amorphous InGaZnO4 (cooled at 3 K/ps), O atom (bonded to 1 Ga and 3 Zn at 1.95 to 2.02 Å), defect-free, quenched sample 4 | HSE06 on r2SCAN geometries (remark: such values missed their lab check; a learned potential made the glass; the sign means little, as η is near 1) | C_Q(¹⁷O): 2.20 MHz